When CaCo2O6 (space group #162) (on the lattice of CaIr2O6) is calculated with PBEsol, the electronic DOS in a window of about ±0.2 eV centered on the Fermi energy is 0.553 states/eV per atom, the spin polarization P close to the Fermi level is -99.24 % and the highest spin magnetic moment among all atomic sites is 1.185 Bohr magnetons.
We ran LDA on RuCoNiAl3 (space group #99) (+2% biaxial strain in the (110) plane) and found that its electronic DOS in a window of about ±0.2 eV centered on the Fermi energy is 0.414 states/eV per atom.
We ran r2SCAN on Mn5Fe (space group #189) (+2.25% shear strain between [11-20] and [1-100]) and found that its electronic DOS in a window of about ±0.2 eV centered on the Fermi energy is 1.197 states/eV per atom, its ΔE vs. the undeformed cell is 2.026 meV atom⁻¹ and its shear stress τ is 2.675 GPa.
We ran PBEsol on TiTaZn2 (space group #123) and found that its electronic DOS in a window of about ±0.2 eV centered on the Fermi energy is 0.795 states/eV per atom, its Fermi-surface average of vF is 3.452 10⁵ m/s, its spin polarization P close to the Fermi level is -3.70 %, its Voigt–Reuss–Hill shear modulus is 70.57 GPa, its Young's modulus (Voigt–Reuss–Hill average) is 182.5 GPa and its C11 is 220.7 GPa.
We ran r2SCAN on Pd4Au (space group Immm) (+0.5% biaxial strain in the (010) plane) and found that its electronic DOS in a window of about ±0.2 eV centered on the Fermi energy is 1.722 states/eV per atom, its ΔE vs. the undeformed cell is 0.210 meV atom⁻¹ and its avg. in-plane stress (+ = tension) is 0.346 GPa.
We ran HSE06 on Pt2AgGa2 (space group P-3m1) and found that its electronic DOS in a window of about ±0.2 eV centered on the Fermi energy is 0.291 states/eV per atom.
When LaPtSi (space group #109) is calculated with r2SCAN, the electronic DOS in a window of about ±0.2 eV centered on the Fermi energy is 0.607 states/eV per atom.
When Li2NaZnF6 (space group #87) is calculated with PBEsol (remark: doubtful: the average over energy may be far from the value at the Fermi level itself, and can even change the other way), the electronic DOS in a window of about ±0.2 eV centered on the Fermi energy is 0.861 states/eV per atom.
When BaSi2 (space group P6/mmm) (-1% biaxial strain in the (11-20) plane) is calculated with MS-B86bl, the electronic DOS in a window of about ±0.2 eV centered on the Fermi energy is 0.549 states/eV per atom, the Fermi-surface average of vF is 5.804 10⁵ m/s, the ΔE vs. the undeformed cell is 1.221 meV atom⁻¹ and the avg. in-plane stress (+ = tension) is -0.854 GPa.
When V8Rh (space group #139) (+2.4% uniaxial strain along [001], other dimensions held) is calculated with r²SCAN+SOC, the electronic DOS in a window of about ±0.2 eV centered on the Fermi energy is 1.115 states/eV per atom.
We ran HSE06 on Ag2PbTe3 (space group Imm2) and found that its electronic DOS in a window of about ±0.2 eV centered on the Fermi energy is 0.105 states/eV per atom.
We ran WC on B2 NiMn (space group #221) and found that its electronic DOS in a window of about ±0.2 eV centered on the Fermi energy is 0.785 states/eV per atom, its Fermi-surface average of vF is 3.232 10⁵ m/s, its spin polarization P close to the Fermi level is -62.82 % and its highest spin magnetic moment among all atomic sites is 3.471 Bohr magnetons.
When TiV2CN2 (space group #8) is calculated with r2SCAN, the electronic DOS in a window of about ±0.2 eV centered on the Fermi energy is 0.646 states/eV per atom.
When Ba2PtAl2 (space group R-3m) is calculated with HSE12, the electronic DOS in a window of about ±0.2 eV centered on the Fermi energy is 0.887 states/eV per atom, the C11 is 76.58 GPa, the C12 is 28.73 GPa, the C13 is 6.34 GPa, the C33 is 31.45 GPa and the C44 is -8.97 GPa.
We ran LDA on Li4CaN2 (space group #166) and found that its electronic DOS in a window of about ±0.2 eV centered on the Fermi energy is 0.422 states/eV per atom.
We ran r2SCAN on Ra2YMoO6 (space group #225) (+1.5% biaxial strain in the (001) plane, other dimensions held) and found that its electronic DOS in a window of about ±0.2 eV centered on the Fermi energy is 0.415 states/eV per atom, its ΔE vs. the undeformed cell is 7.374 meV atom⁻¹ and its avg. in-plane stress (+ = tension) is 4.913 GPa.
We ran PBEsol on NiAs-type VP (space group #194) (started as NiAs type) and found that its electronic DOS in a window of about ±0.2 eV centered on the Fermi energy is 0.604 states/eV per atom, its Drude ħω_p (ab-plane component) is 2.933 eV, its direction-averaged ρλ is 14.52 10⁻¹⁶ Ω m², its bulk resistivity × MFP, basal plane is 15.59 10⁻¹⁶ Ω m² and its c-axis resistivity scaling figure of merit (ρ0λ) is 12.77 10⁻¹⁶ Ω m².
When Sc2RuNi (space group P4/mmm) (at 5 GPa) is calculated with r2SCAN, the electronic DOS in a window of about ±0.2 eV centered on the Fermi energy is 0.378 states/eV per atom.
We ran HSE12 on Ir2In2B (space group #71) (at 3 GPa) and found that its electronic DOS in a window of about ±0.2 eV centered on the Fermi energy is 0.253 states/eV per atom.
When SrZn3Ag2 (space group #191) is calculated with MS2, the electronic DOS in a window of about ±0.2 eV centered on the Fermi energy is 0.468 states/eV per atom.
We ran PBEsol on VPtGe (space group #11) (+4.5% biaxial strain in the (100) plane) and found that its electronic DOS in a window of about ±0.2 eV centered on the Fermi energy is 0.598 states/eV per atom, its ΔE vs. the undeformed cell is 40.76 meV atom⁻¹ and its avg. in-plane stress (+ = tension) is 9.003 GPa.
When SrPt3Al2 (space group #191) is calculated with rev-vdW-DF2, the electronic DOS in a window of about ±0.2 eV centered on the Fermi energy is 0.272 states/eV per atom.
We ran LDA on Cd3Sn (space group #221) (remark: doubtful) and found that its electronic DOS in a window of about ±0.2 eV centered on the Fermi energy is 0.440 states/eV per atom and its Fermi-surface average of vF is 11.91 10⁵ m/s.
When AuLiCu2 (space group #123) is calculated with r2SCAN, the electronic DOS in a window of about ±0.2 eV centered on the Fermi energy is 0.282 states/eV per atom, the Fermi-surface average of vF is 8.328 10⁵ m/s, the intraband plasma frequency ωp (isotropic average) is 7.416 eV, the Drude ħω_p (ab-plane component) is 7.300 eV, the unscreened plasma frequency along c is 7.643 eV and the direction-averaged ρλ is 9.371 10⁻¹⁶ Ω m².
When AuPt (space group #59) is calculated with LDA, the electronic DOS in a window of about ±0.2 eV centered on the Fermi energy is 0.981 states/eV per atom and the Fermi-surface average of vF is 3.557 10⁵ m/s.
We ran HSEsol on Ta3Nb4 (space group #139) (-0.75% biaxial strain in the (110) plane) and found that its electronic DOS in a window of about ±0.2 eV centered on the Fermi energy is 1.104 states/eV per atom, its ΔE vs. the undeformed cell is 0.945 meV atom⁻¹ and its avg. in-plane stress (+ = tension) is -1.455 GPa.
We ran LDA on KAg2Sb (space group #225) (on the lattice of KNa2Sb) and found that its electronic DOS in a window of about ±0.2 eV centered on the Fermi energy is 0.236 states/eV per atom and its Fermi-surface average of vF is 6.219 10⁵ m/s.
When In4PSb3 (space group #160) (-4.5% biaxial strain in the (0001) plane) is calculated with optB86b-vdW, the electronic DOS in a window of about ±0.2 eV centered on the Fermi energy is 0.067 states/eV per atom.
We ran r²SCAN+rVV10 on NiCu (space group #141) and found that its electronic DOS in a window of about ±0.2 eV centered on the Fermi energy is 1.288 states/eV per atom and its Fermi-surface average of vF is 1.761 10⁵ m/s.
When TaNi6Cd (space group P4/mmm) is calculated with r²SCAN+rVV10, the electronic DOS in a window of about ±0.2 eV centered on the Fermi energy is 0.824 states/eV per atom.
We ran r2SCAN on Sn2PbSi (space group #5) (on the lattice of Sn2GeSi) and found that its electronic DOS in a window of about ±0.2 eV centered on the Fermi energy is 0.024 states/eV per atom.
We ran r2SCAN on PdNiGe (space group #129) (+1.5% uniaxial strain along [110], other dimensions held) and found that its electronic DOS in a window of about ±0.2 eV centered on the Fermi energy is 0.167 states/eV per atom, its ΔE vs. the undeformed cell is 2.447 meV atom⁻¹ and its axial stress under uniaxial loading (tensile positive) is 3.747 GPa.